Computed values

Q: What does r²SCAN+rVV10 give for a surface Zr atom (bonded to 6 O; 1.4 Å below the surface's top heavy atom; one of 9 alike) of pristine (-111) facet of m-ZrO2?
A: The shortest bond length Zr-O is 2.06 Å and the longest bond length Zr-O is 2.16 Å.